Computed values

r2SCAN+rVV10 run on saturated AlN(10-10) with one Al–NH2 bond per topmost Al and one N–H bond per topmost N, band of the less bonded N-H stretch of hydrogen-bonded NH2 bonded to Al (one mode per cell) at the reacting site after the step N-H* + HfCl4 → N-HfCl3* + HCl, 0.9 nm² per periodic cell (remark: noisy force constants; the product may have lower forms) finished: longitudinal Cartesian force constant between the bonded atoms = 42.1 eV/Å²